Formula	Symmetry	Case	Functional	Remark	Result
BiSbTe₃	-	2D slab, +1.5% in-plane biaxial strain	DFT (LDA)	-	energy relative to the unstrained structure 3.290 meV atom⁻¹; mean in-plane 2D stress (positive = tensile) 1.095 N/m
GaAlTe3	Imma	-	DFT-PBEsol	-	ρ 5.782 g/cm³; mean nearest-neighbour distance 2.666 angstrom; lattice constant a 7.488 angstrom; unit cell dimension b 11.24 angstrom; c 6.544 angstrom; average first-shell bond length around the Te site 2.738 angstrom
Co₆Ge₄Si₂Zr	P-6m2, hexagonal	-	optB88-vdW	-	formation energy from the elements -0.37 eV per atom
SeSn₂Te	R-3m, rhombohedral	ε_[1-100] = +4.5%, uniaxial	DFT-PBEsol	-	calculated E_gap 0.00 eV
InAu3	Fm-3m	-	DFT (LDA)	doubtful	mean magnitude of the group velocity on the Fermi surface 13.41 10⁵ m/s
GeNiPt	I-4m2, tetragonal	(001)-plane biaxial strain: -2.25%, cell clamped out of plane	SevenNet-l3i5 (machine-learned potential)	-	energy relative to the unstrained structure 14.89 meV atom⁻¹; average of the two in-plane principal stresses (tension taken as positive) -7.322 GPa
AlGaIn₂O₆	R3, rhombohedral	(0001) biaxial strain, ε = +2%	DFT-PBEsol	-	energy relative to the unstrained structure 9.774 meV atom⁻¹; average of the two in-plane principal stresses (tension taken as positive) 7.538 GPa
Ge₂InSbTe₅	Cm, monoclinic	-	PW91	doubtful: the gap is so narrow that the bands may be inverted	reciprocal of the direction-averaged inverse hole effective mass 0.485 m0
In₃O₆Sc	R3, rhombohedral	-	HSE03	-	calculated E_gap 3.27 eV
BaAu2ZrSe4	Imm2	-	DFT-r2SCAN	-	D(E) averaged from about 0.2 eV below to about 0.2 eV above EF 0.187 states/eV per atom
CdCu₂GeTe₄	I-4, tetragonal	-	PET-OMAD-S (machine-learned potential)	-	bulk elastic modulus 51 GPa
In3Ga2AlSb6	Cm	-	MACE-MPA-0 (machine-learned potential)	-	lowest zone-centre optic mode frequency (negative when imaginary) 38.05 cm-1
Hf₃O₈W	P-4m2, tetragonal	-	PET-OMat-S (machine-learned potential)	without LO-TO splitting	highest-frequency Γ mode without LO–TO splitting 657 cm-1
MgO₂Zn	P3m1, trigonal	(0001) biaxial strain, ε = +3%	DFT-PBEsol	-	energy relative to the unstrained structure 11.18 meV atom⁻¹; average of the two in-plane principal stresses (tension taken as positive) 4.554 GPa
In5P4As	Imm2	+1.5% uniaxial strain along [010]	DFT-PBE	-	energy relative to the unstrained structure 1.487 meV atom⁻¹; σ (uniaxial, tension positive) 1.170 GPa
Cl₂KRb	P4/mmm, tetragonal	uniaxial strain ∥ [001]: -2.4%, transverse dimensions constant	RPBE	-	calculated smallest valence-to-conduction band gap at the same k-point 5.251 eV